Simulation summary

According to HSE06 (relaxed in HSE06), a-InGaZnO4:H_i (sample #4 (168 atoms), Fermi level at the CBM, relative to ½H2) (remark: a learned potential made the glass; not checked against measurements; includes a lasting rearrangement of the glass) has a defect formation energy at the lowest-energy site (q = -1, OH beside two trapped electrons) of 0.05 eV.